Computed values

Task: estimate the PET-OMat-S (machine-learned potential) result for In4Sn (C2/m) (-0.75% biaxial strain in the (001) plane).
Answer: ΔE vs. the undeformed cell 0.463 meV per atom and average in-plane stress (σ_xx + σ_yy)/2 (tensile > 0) -0.357 GPa

Q: What does PET-OMat-S (machine-learned potential) give for Ga4Ni3CoGe4 (I-42m) (-2.4% uniaxial deformation along [110])?
A: The average volume per atom is 14.7 Å3/atom.

Task: estimate the RPA@r2SCAN result for YPdGe2 (R-3m).
Answer: formation energy per atom -0.74 eV per atom

Q: What does HSE06 hybrid DFT give for YCaSeS (R3m) (+2.4% [0001]/[1-100] shear strain)?
A: The computed band gap E_g is 0.00 eV.